First-principles data

LDA on r2SCAN+rVV10 geometries run on a free-standing (101) film of 6 cation layers cut from anatase (I41/amd) TiO2, 2×1 cell, bare, doped with 2 Gd for Ti and 1 O vacancy per 39 Å² cell, dopants in the outermost cation layer (remark: the same calculation in r2SCAN+rVV10 missed its lab check) finished: E_seg vs. mid-film position (negative = favourable) = -0.387 eV per Gd